compound & symmetry & system & method & remark & result \\
\hline
diamond(111), with one H on each top C atom & - & ordered monolayer of the alkene C8H8 (C-H* + R-CH=CH2 → C-CH2CH2R*, R = phenyl) & optB88-vdW on rev-vdW-DF2 geometries & not checked against measurements; a small difference, which magnifies errors & reaction energy per additional molecule as coverage goes from 3.65 to 4.56 nm⁻² (negative if favourable) -1.4 eV; reaction energy per additional molecule as coverage goes from 4.56 to 5.21 nm⁻² (negative if favourable) 2.5 eV \\
ScF3(100) at its fivefold site & - & ligand transfer F* + AlCl(CH3)2 → CH3* + AlFCl(CH3), which hands CH3 to a top Sc atom (originally bonded to 5 F; already with 2 CH3 in place of as many F), 1.62 nm² cell & r2SCAN+rVV10 & - & Bader charge of the reacting F atom at the transition state -0.86 e; Bader charge of the reacting Al atom at the transition state 2.48 e; Bader charge of the reacting C atom at the transition state -0.50 e \\
bond-breaking step that turns adsorbed CH$_{3}$C(CH$_{2}$)CH$_{3}$ into adsorbed CH$_{3}$C(CH$_{2}$)CH$_{2}$ plus hydrogen adatom on Al/Ru-terminated RuAl(110) & - & - & rev-vdW-DF2 & not checked against measurements & ΔE$_{r}$ (each adsorbed species calculated separately) -0.46 eV \\
amorphous InGaZnO4 & - & In atom (bonded to 6 O; 2.48 Å from the defect) at interstitial H (charge +1; as a hydroxyl; nearest metals In at 2.5 Å, Zn at 2.5 Å, Zn at 2.5 Å, Ga at 2.8 Å and Zn at 3.1 Å) & r2SCAN meta-GGA & not checked against measurements; a learned potential made the glass; without the cell's charged background, about 0.2 eV higher per unit of positive charge; with the core hole its sign may differ & initial-state indium 1s core-electron binding energy minus its mean value in the film without defects -0.02 eV; In 1s binding energy shift in the initial-state approximation, relative to the same atom without the defect 0.34 eV \\
Al(N(CH3)2)2(MeCp) adsorbed on Al-terminated D023-ZrAl3(110) & - & - & r2SCAN+rVV10//rev-vdW-DF2 & the same calculation in rev-vdW-DF2 missed its lab check & adsorption energy E$_{ads}$ (negative = bound) -3.21 eV; formation energy referenced to solid Al and gas-phase CH$_{4}$, NH$_{3}$ and H$_{2}$ 7.82 eV \\
third transition state in the aqueous cleavage of the Si-Si bond of SiH(OH)2-SiH3 (a cluster model of silicon) by OH⁻ with N(CH3)4⁺ & - & 3 further explicit waters, etchant at 1 mol/L, its parts already together, associative path; at this point: H transfer & ωB97M-V/SMD//B3LYP-D4 & - & partial charge on the central Si from IAO population analysis 1.64 e; IAO charge q(Si) of the leaving atom -0.05 e \\
single Ca atom on freestanding 1H-WS$_{2}$ monolayer with two adjacent S vacancies in the top S layer & - & where it lands from above & r2SCAN+rVV10 & - & q$_{Bader}$(Ca) 1.46 e; Hirshfeld spin population of Ca, N↑ − N↓ 0.00 Bohr magnetons; N↑ − N↓ 0.0 Bohr magnetons; nearest-neighbour Ca–S distance 2.87 Å; nearest-neighbour Ca–W distance 3.03 Å \\
reaction Ir(C2H4)2(acac)* → Ir(CH3C(O)CC(CH3)O)(C2H4)2* + H* on Ir(211) precovered with 7.7 NH per nm² & - & 1.82 nm² cell, acac: acetylacetonate & harmonic transition-state theory on rev-vdW-DF2 & this method missed its lab check on clean surfaces' barriers; the barrier may be far too high, as the path may not begin at the reactant's lowest pose; may be too fast, as any rise to the separated fragments isn't counted & log10 k$_{f}$(200 °C) in s⁻¹ -6.1; log10 k$_{f}$(300 °C) in s⁻¹ -3.0; log10 k$_{f}$(400 °C) in s⁻¹ -0.8; log₁₀ of the reaction probability per gas-surface collision at 300 °C, without blocking by the layer -9.3 \\
antipolar Pbca phase of Hf$_{0.5}$Zr$_{0.5}$O$_{2}$ with Sr substituted on 3.12% of the cation sites and 1.56% of the O sites vacant for charge compensation & - & clamped to the polar phase's (111) plane at -3% biaxial strain, in its own lowest orientation, one quasi-random Zr16Hf15SrO63 cell & r2SCAN+rVV10 & not checked against measurements & short lattice constant of the pseudocubic cell 4.974 Å; intermediate-length cell edge in the pseudocubic setting 5.045 Å; longest cell edge in the pseudocubic setting 5.192 Å \\
hydroxylated wz-ZnO(0001) (5.6 μ-OH nm⁻²) & - & Cl atom (bonded to Cl, and to O of the surface) of intact adsorbed Cl2, coverage 0.92 per nm² & r2SCAN ΔSCF on r2SCAN+rVV10 geometries & not checked against measurements; the slab has an unscreened polarization field; partly dissociated, with a bond stretched by over 18%; at best metastable, as a reacted form is lower; a bond of the surface opens & initial-state term of ΔE$_{B}$(Cl 2p3/2) relative to Cl bonded to Cl in gaseous Cl$_{2}$ -1.38 eV \\
MFM capacitor at 0 V (ferroelectric: Pca21 Hf$_{0.5}$Zr$_{0.5}$O$_{2}$ (111), both electrodes: Rh (111)) & - & 6 cation planes thick, ordered alloy, fcc Rh strained to fit the film, abrupt single-domain model, polarization counted from cubic fluorite, with 1 O added for each outermost cation at its top interface, polarized away from the top interface & PBEsol on r2SCAN+rVV10 geometries & the same calculation in HSE06 missed its lab check & electron Schottky barrier height with polarization pointing away from the interface 2.41 eV; Schottky barrier for electrons Φ$_{Bn}$ (P toward the contact) 1.89 eV; p-type SBH (polarization away from the interface) 1.54 eV; Φ$_{p}$ (P pointing toward the interface) 2.07 eV \\
ScAl & Pm$\bar{3}$m, No. 221 & isolated [100] nanowire with a diameter of 0.47 nm, made, 3 atoms per repeat, as Al2Sc & RPBE on rescaled r2SCAN geometries & not checked against measurements; the relaxation wasn't fully converged & energy per atom relative to the bulk crystal at 0 K (excess atoms referenced to Al metal) 1.456 eV atom⁻¹; 0 K surface excess energy per nominal area with a metallic Al reservoir for off-stoichiometric atoms 1.39 J/m2 \\